* α-cristobalite SiO2(101) with 4.9 single silanols per nm², band of the Si-O stretch of O bonded to Mo and Si (mixed with the Mo-O stretch of O bonded to Mo and Si; one mode per cell) at the reacting site after the step O-MoCl4* + H2S → O-MoCl3(SH)* + HCl (earlier: MoCl5 binds at O-H and loses Cl as HCl), 1.6 nm² cell: PBEsol (remark: the product may have lower forms) average length of the stretching bonds 1.672 Å